According to mBEEF, vanadium-site P (site 2 of 3) in Ba5V5O14 (P-3m1) (1 of 5 replaced) has a density of states within about 0.4 eV of the Fermi level of 0.151 states/eV per atom, a spin polarisation near the Fermi level of 86.63 %, a net spin moment of the cell of 5 μB and a largest spin moment on one atom of 2.201 μB.